{"compound": "Mg7In2", "space_group": "P-31m", "system": "(10-11) surface, 8.1 Å film", "method": "HSE06", "remark": "doubtful: it includes the strain energy of another functional's geometry", "surface energy per unit area [J/m²]": 0.68}
{"compound": "(010)-oriented CuRh5 surface", "space_group": "C2/m", "system": "5.6 Å thick film", "method": "HSE06", "calculated band gap [eV]": 0.00}